Simulation summary

- BaAu2O4 in No. 88, neutral Ba vacancy defect (VBa), 28 atoms per supercell: PBE0 computed largest eigenvalue gap in the neighborhood of the Fermi level 2.273 eV, computed HOMO-LUMO gap 0.000 eV, total spin moment m_s of the cell 2 μB, highest spin moment of any atom 0.149 μB
- AlBN2 in P3m1, Si substituting for B (site 1 of 4), 8.33% Si: HSEsol (remark: doubtful: the moment doesn't fit the electron count, so bands are partly filled on this k-mesh) computed largest eigenvalue gap in the neighborhood of the Fermi level 5.122 eV, computed HOMO-LUMO gap 0.000 eV, total spin moment m_s of the cell 0.555 μB, highest spin moment of any atom 0.073 μB